Simulation summary

According to rSCAN, a two-dimensional crystal of NbWMo2S5Se3 (strained +2% along both in-plane axes) has a density of states within about 0.2 eV of the Fermi level of 0.262 states/eV per atom. At the LDA level, BaCu3O4 (barium copper oxide) (Cmmm) (sheared by +1.2% between the [100] and [001] axes) shows a density of states within about 0.2 eV of the Fermi level of 0.371 states/eV per atom, an energy relative to the unstrained cell of 0.148 meV/atom and a shear stress of 0.258 GPa. According to GGA-PBE, ThCr2Si2-type BaRu2As2 (I4/mmm) has a density of states within about 0.2 eV of the Fermi level of 0.366 states/eV per atom. At the GGA-PBE level, intermetallic Nb3Mo3PtAl (Pmm2) (-3% uniaxial deformation along [100]) shows a density of states within about 0.2 eV of the Fermi level of 1.119 states/eV per atom. According to GGA-PBE, intermetallic NbMn2Al (Fm-3m) has a density of states within about 0.2 eV of the Fermi level of 0.771 states/eV per atom, a mean Fermi velocity of 2.249 10⁵ m/s, a spin polarisation near the Fermi level of -97.16 %, a largest spin moment on one atom of 1.202 μB, a Drude plasma energy (mean over directions) of 2.923 eV and a resistivity times mean free path, ρλ (mean over directions) of 14.49 10⁻¹⁶ Ω m². According to SCAN, MnTe (P63/mmc) (at 1 GPa) (remark: doubtful) has a density of states within about 0.2 eV of the Fermi level of 0.062 states/eV per atom. At the LDA (VWN) level, Ti2AlC MAX phase (P63/mmc) shows a density of states within about 0.2 eV of the Fermi level of 0.350 states/eV per atom. At the r²SCAN+D4 level, BiAlSb2Te6 (R3m) shows a density of states within about 0.2 eV of the Fermi level of 0.027 states/eV per atom. At the SCAN level, CuInHf2O6 (P4/mmm) (remark: doubtful) shows a density of states within about 0.2 eV of the Fermi level of 0.101 states/eV per atom. According to revTPSS, Cd2AgSn2 (I41/amd) has a density of states within about 0.2 eV of the Fermi level of 0.394 states/eV per atom. At the GGA-PBEsol level, Ba2BiNbO6 (barium bismuth niobium oxide) (P4/mmm) (pressure: 4 GPa) (remark: doubtful) shows a density of states within about 0.2 eV of the Fermi level of 0.135 states/eV per atom. According to PBE+rVV10L, VTaSe4 (vanadium tantalum selenide) (P-6m2) has a density of states within about 0.2 eV of the Fermi level of 0.640 states/eV per atom, a spin polarisation near the Fermi level of -23.58 % and a largest spin moment on one atom of 0.853 μB. At the GGA-PBEsol level, GeSnPCl (R3m) shows a density of states within about 0.2 eV of the Fermi level of 0.091 states/eV per atom, a shear modulus (Hill average) of 23.98 GPa, a Young's modulus (Hill average) of 61.59 GPa, an elastic constant C11 of 83.46 GPa, an elastic constant C12 of 28.28 GPa and an elastic constant C13 of 34.89 GPa. At the LDA level, ordered Mo0.5W0.5PI (P-6m2) shows a density of states within about 0.2 eV of the Fermi level of 0.684 states/eV per atom. At the GGA-PBEsol level, WC-type TaN (-1% biaxial strain parallel to (0001)) shows a density of states within about 0.2 eV of the Fermi level of 0.034 states/eV per atom, an energy relative to the unstrained cell of 6.231 meV/atom and a mean in-plane stress, positive in tension of -8.786 GPa. According to LDA (VWN), Pt (Im-3m) (remark: doubtful) has a density of states within about 0.2 eV of the Fermi level of 1.001 states/eV per atom.